First-principles data

gas-phase dissociative ionization e⁻ + Zr(NEtMe)4 → Zr(NEtMe)3 + NEtMe⁺ (rearranged) + 2 e⁻; ωB97M-V//ωB97X-D3(BJ) (remark: not checked against measurements); thermodynamic threshold energy at 0 K 9.04 eV